Simulation summary

Calculations on a C atom (bonded to H and 2 C) of intact adsorbed acetylacetone (enol) on bare α-Al2O3 (0001) substrate (surface coverage 0.73 nm⁻²) with r2SCAN on r2SCAN+rVV10 geometries (remark: at best metastable, as a reacted form is lower) yield a ground-state Bader charge of C of 0.19 e.

Calculations on Br⁺ elimination from IrO2Br⁺ in vacuum to yield IrO2 with ωB97M-V//ωB97X-D3(BJ) (remark: not checked against measurements) yield a fragmentation energy at 0 K of 4.23 eV.

With BEEF-vdW on rescaled rev-vdW-DF2 geometries, we obtain for substitutional Ag at the Ru site 1.3 Å below the Al-terminated RuAl(100) surface (remark: the same calculation in rev-vdW-DF2 missed its lab check on pure metals) an energy to replace one ruthenium atom with silver using the elemental solids as reservoirs of 1.45 eV and an energy of segregation from the corresponding site 4.3 Å deep to this site (negative if favorable) of 0.73 eV.

With transition-state theory on optB88-vdW//r2SCAN+rVV10, we obtain for the reaction O-H* + HfCp(OMe)3 → O-Hf(C5H5)(OMe)2* + MeOH (HfCp(OMe)3 = (cyclopentadienyl)trimethoxohafnium) on amorphous SiO2 with 4.1 OH per nm² (1.45 nm² cell, gas at 10 Pa) (remark: r2SCAN+rVV10 missed its lab check on sticking probabilities; one patch of a glass that a learned potential made; the slab has a lower form) an Arrhenius activation energy for reaction from the adsorbed state (250 °C) of 0.32 eV, a common logarithm of the forward reaction rate coefficient (per second, from the adsorbed state) at 250 °C of 9.5, a log10 of the back-reaction rate constant in s⁻¹ at 250 °C of 7.1 and a log10 of the reactive sticking probability at 250 °C of 0.0.

Calculations on Ni on Ru's site in Ru in P63/mmc with r2SCAN + defect scattering theory yield a direction-averaged residual resistivity per atomic percent in the dilute limit of 2.84 μΩ cm per at.%, a Δρ_0,a/c in the dilute limit of 3.09 μΩ cm per at.% and a c-axis residual resistivity per atomic percent in the dilute limit of 2.34 μΩ cm per at.%.

Calculations on Si on N's site in wurtzite GaN in P63mc (charge -1) with DFT-r2SCAN yield a d(Si–Ga) for the 4 closest Ga atoms of 2.19 Å and a longitudinal force constant Φ_L(Si–Ga) for the 4 Ga atoms nearest to Si of 14.6 eV/Å².

With r2SCAN+rVV10, we obtain for the reaction SnH3* → SnH* + H2(g) (elimination from an adsorbed fragment; the group's H leaves with one of its own H atoms) at the two atoms of one dimer (Ge-SnH3 and Ge-H) on H-terminated Ge(001)-(2×1) except at the reaction site (2.56 nm² surface cell) (remark: not checked against measurements; the surface rearranged as it relaxed) a reaction energy with products at infinite separation of 0.55 eV, an energy change of reaction up to the adsorbed products of 0.50 eV and a product desorption energy of 0.06 eV.

With RPBE-D3//r2SCAN+rVV10, we obtain for WCl5 adsorbate on a bare m-HfO2(-111) slab (intact molecule, surface coverage 0.76 nm^-2) (remark: not checked against measurements) an energy of adsorption, negative when adsorption is favorable of -2.97 eV.

Calculations on an O atom (bonded to 3 Ga; to 1 In and 2 Ga without the defect; 2.35 Å from the defect) at an O vacancy holding one H (charge +1; as H on metal; the missing O was bonded to 4 Ga; nearest metals Ga at 1.8 Å, Ga at 2.0 Å, Ga at 2.2 Å, Ga at 2.2 Å and Ga at 3.3 Å) in a-In-Ga-O (cation ratio In:Ga = 1:2) with LAK on r2SCAN geometries (remark: such values missed their lab check; a learned potential made the glass) yield a ¹⁷O quadrupolar coupling constant C_Q of -3.30 MHz.

With a collision-limit estimate on r2SCAN-D4//PBE0-D3(BJ), we obtain for the gas-phase reaction Mn(dmae)2 → Mn(dmae) + dmae (dmae: 2-dimethylaminoethoxo) (remark: not checked against measurements; the functionals disagree widely) a common logarithm of an upper bound on the high-pressure-limit rate constant in s⁻¹ at 200 °C of -21.6, a common logarithm of an upper bound on the high-pressure-limit rate constant in s⁻¹ at 300 °C of -14.2 and a common logarithm of an upper bound on the high-pressure-limit rate constant in s⁻¹ at 400 °C of -8.9.

With r2SCAN+rVV10, we obtain for antipolar orthorhombic (Pbca) Hf0.5Zr0.5O2 with Sc on 6.25% of the cation sites and compensating vacancies on 1.56% of the O sites (clamped to the polar phase's (001) plane at -3% biaxial strain, in its own lowest orientation, one quasi-random Hf15Zr15Sc2O63 cell) a V per cation of 32.82 Å^3 and a half the trace of the in-plane stress tensor (tensile positive) of -4.3 GPa.

With DFT-r2SCAN, we obtain for an O atom (bonded to 1 In, 1 Ga and 1 Zn; 3.18 Å from the defect) at an O vacancy (charge 0; the missing O was bonded to 2 In and 1 Ga; nearest metals Ga at 1.6 Å, In at 1.8 Å, In at 2.4 Å, Ga at 3.4 Å and In at 3.6 Å) in InGaZnO4 (amorphous, low density, 4.75 g/cm³) (remark: not checked against measurements; a learned potential made the glass; with the core hole its sign may differ) an O 1s binding energy shift in the initial-state approximation, relative to the O mean in the pristine film of 0.07 eV and a change in the atom's initial-state O 1s binding energy on introducing the defect of -0.29 eV.

With ωB97X-D3(BJ), we obtain for gaseous Y(SH)3 (name: tris(sulfanyl)yttrium) a Hirshfeld charge of the yttrium atom of 0.76 e and a Hirshfeld fragment charge per hydrosulfido ligand of -0.25 e.

With rev-vdW-DF2, we obtain for the conversion of adsorbed MoF2 and adsorbed hydrogen into adsorbed MoF and adsorbed HF on Mo(111) a d(Mo–F) at the transition state for the bond being cleaved of 3.88 Å, a F-H separation at the saddle point for the nascent bond of 1.15 Å, an imaginary frequency of the transition state (magnitude, rigid slab) of 827 cm-1, a net Bader charge of the adsorbate at the transition state of -0.89 e and a zero-point energy correction to the forward activation energy of -0.08 eV.

With CCSD(T)//ωB97X-D3(BJ), we obtain for the gas-phase bond fission of O2CH yielding HCO + O (parent molecule: the neutral radical of the formato ligand) (remark: not checked against measurements) a BDE(0 K) of 4.12 eV.

Calculations on tetrakis(dimethylamido)hafnium adsorbed on a full inhibitor layer of butanethiol (bound by BuSH → C4H9* + S* + ½ H2; 2.7 per nm²) on clean W(110) (1.48 nm² supercell) with transition-state theory on rev-vdW-DF2//r2SCAN+rVV10 (remark: not checked against measurements; with estimated vibrations) yield a k_B T² d ln k_des/dT for molecular desorption at 250 °C of 0.66 eV, a base-10 logarithm of the rate constant for desorption of the intact molecule in s⁻¹ at 150 °C of 11.2 and a base-10 logarithm of the rate constant for desorption of the intact molecule in s⁻¹ at 250 °C of 12.7.

With scalar-relativistic ωB97M-V, we obtain for an isolated pair of neutral H and Ca atoms (lowest electronic state found, spin-unrestricted) (remark: unlike r2SCAN's) a number of excess majority-spin electrons at a distance of 0.125 Å of 1.

Calculations on gaseous MoCpF (name: (cyclopentadienyl)fluoromolybdenum) with ωB97M-V without VV10//ωB97X-D3(BJ) yield a permanent dipole moment of 2.76 D.

Calculations on CaGe2 in P63mc (r2SCAN structure) with r2SCAN with spin–orbit coupling + Boltzmann transport with a constant mean free path (remark: not checked against measurements) yield an orbital contribution to the transverse MR ratio (3-axis avg., B·λ = 100 T·nm) of 2.3 %, an orbital contribution to the transverse MR ratio (3-axis avg., B·λ = 1000 T·nm) of 120 %, a three-axis-averaged longitudinal orbital magnetoresistance at Bλ = 100 T·nm of 0.70 % and a three-axis-averaged longitudinal orbital magnetoresistance at Bλ = 1000 T·nm of 16 %.

Calculations on MoO2Cl2 adsorbed on a full inhibitor layer of ethanol (bound by EtOH + OH* → C2H5O* + H2O; 4.1 per nm²) on OH-terminated amorphous TiO2 (4.1 OH nm⁻²) (1.46 nm² supercell) with transition-state theory on r2SCAN+rVV10 (remark: not checked against measurements; one patch of a glass that a learned potential made; with estimated vibrations) yield a k_B T² d ln k_des/dT for molecular desorption at 400 °C of 1.08 eV, a log10 of the pre-exponential for desorption of the adsorbed molecule without reaction, in s⁻¹, at 400 °C of 17.9, a base-10 logarithm of the rate constant for desorption of the intact molecule in s⁻¹ at 250 °C of 7.4, a base-10 logarithm of the rate constant for desorption of the intact molecule in s⁻¹ at 400 °C of 9.8 and a base-10 logarithm of the rate constant for desorption of the intact molecule in s⁻¹ at 550 °C of 11.2.

With RPBE-D3//r2SCAN+rVV10, we obtain for SiH3(NiPr2) on Si(100)-(2×1) with each dimer atom capped by a single Cl (intact molecule, surface coverage 0.85 nm^-2) (remark: not checked against measurements) an energy of adsorption, negative when adsorption is favorable of -0.39 eV.

With r2SCAN-D4//ωB97X-D3(BJ), we obtain for the gas-phase dissociative ionization e⁻ + SF6 → SF5⁺ + F + 2 e⁻ (remark: not checked against measurements) a thermodynamic threshold energy at 0 K of 14.01 eV.

With PBEsol ΔSCF on r2SCAN+rVV10 geometries, we obtain for a C atom (bonded to 3 H and N; one of 4 alike) of gaseous bis(1-dimethylamino-2-methyl-2-propoxo)tin (Sn(dmamp)2) (free molecule) a C 1s core ionization energy (vacuum-level reference, calibrated using one measured peak) of 290.93 eV and a C 1s core-level shift with respect to C bound to 4 H atoms in gaseous CH4 of 0.09 eV.

Calculations on a-InGaZnO (In:Ga:Zn = 1:2:1) with one O atom replaced by N (oxygen position formerly bound to gallium (1.84 Å), zinc (1.92 Å) and indium (2.10 Å)) with HISS (remark: a learned potential made the glass; not checked against measurements, and a related check on crystals missed; a single hole may be bound too weakly; one site in one model; includes a lasting rearrangement of the glass) yield a (-/0) defect level below the bottom of the conduction band of 0.87 eV and a (-/0) defect level above the top of the valence band of 2.90 eV.

With r2SCAN-D4/SMD//B3LYP-D4, we obtain for the aqueous cleavage of the Si-O bond of Si(OH)3-OSi(OH)3 (a cluster model of SiO2) by water (helped by NH4⁺) (3 further explicit waters, etchant at 1 mol/L, associative path) (remark: this method missed its lab check; in ωB97M-V/SMD it lies below a neighboring minimum, so is no barrier from that side) a Gibbs free energy change at 25 °C from the separated reactants to transition state 1 (Si-O bond-forming step) of 52.2 kJ/mol and a G_rel of the 2nd TS (H transfer, 25 °C, reference: reactants at infinite separation) of 57.9 kJ/mol.

Calculations on the gas-phase ion-pair formation e⁻ + SnMeCl → SnCl⁺ + CH3⁻ + e⁻ with B2GP-PLYP-D3(BJ)//ωB97X-D3(BJ) (remark: not checked against measurements) yield a thermodynamic threshold energy at 0 K of 9.50 eV.

Calculations on substitutional Gd on the Y site in C-type yttrium sesquioxide (24d Wyckoff site, 6 O neighbors at an average of 2.28 Å, most favourable growth conditions, Δμ_Gd = -7.73 eV and Δμ_Y = -8.04 eV relative to the elemental phases) with r2SCAN with HSE06 band edges (remark: the guest's 4f shell is frozen; not checked against measurements) yield a formation energy at the VBM for charge state 0 of 0.02 eV and a ΔH_f (E_F = E_VBM + E_g/2) of 0.02 eV.

With r2SCAN+rVV10//rev-vdW-DF2, we obtain for the Langmuir–Hinshelwood reaction between NH3* and I* giving NH2* and HI* on Si-terminated TiSi(210) (axis convention b < c < a) (remark: the same calculation in rev-vdW-DF2 missed its lab check; a lower minimum lies just before the saddle) a reaction barrier referenced to the separately adsorbed reactants of 1.84 eV.

With DFT-PBEsol, we obtain for interstitial H in a stack of orthorhombic Hf0.5Zr0.5O2 between W(001) electrodes with 6.0 more O per nm² (in the terminating plane of the electrode at interface 1, density 7.5×10¹³ cm⁻²) (remark: one site in one model; only its sign was checked against measurements) a ΔΦ_B,n (> 0 when the effective work function increases) of -0.01 eV.

Calculations on a two-atom system of uncharged C and Si in free space (lowest state found, impact parameter b = 0, vs. E_cm) with scalar-relativistic CCSD(T) (remark: not checked against measurements; less sure, as one determinant describes the pair poorly) yield a r_min at 1 eV of 1.292 Å, a r_min at 3 eV of 1.237 Å and a r_min at 10 eV of 1.114 Å.

Calculations on a two-atom system of uncharged Ar and Ba in free space (lowest electronic state found, interaction energy divided by the bare nuclear Coulomb repulsion) with scalar-relativistic r2SCAN (remark: not checked against measurements) yield a V(r)/[Z₁Z₂e²/(4πε₀r)] at a separation of 2 Å of 0.000909, a V(r)/[Z₁Z₂e²/(4πε₀r)] at a separation of 2.2 Å of 0.000507, a V(r)/[Z₁Z₂e²/(4πε₀r)] at a separation of 2.4 Å of 0.000277, a V(r)/[Z₁Z₂e²/(4πε₀r)] at a separation of 2.6 Å of 0.000151, a V(r)/[Z₁Z₂e²/(4πε₀r)] at a separation of 2.8 Å of 8.63e-05 and a V(r)/[Z₁Z₂e²/(4πε₀r)] at a separation of 3 Å of 5.48e-05.

Calculations on substitutional Mo on the B site in cubic boron monoarsenide in F-43m (q = -1, n_def = 1 × 10²⁰ cm⁻³, no scattering by free carriers) with r2SCAN + T-matrix and Boltzmann transport (remark: this method missed its lab check on dopants that give free carriers) yield an average rate of phonon scattering by defects at 1.5 THz of 0.80 ns⁻¹, an average rate of phonon scattering by defects at 2 THz of 3.6 ns⁻¹, an average rate of phonon scattering by defects at 3 THz of 200 ns⁻¹, an average rate of phonon scattering by defects at 4 THz of 96 ns⁻¹, an average rate of phonon scattering by defects at 6 THz of 80 ns⁻¹ and an average rate of phonon scattering by defects at 8 THz of 43 ns⁻¹.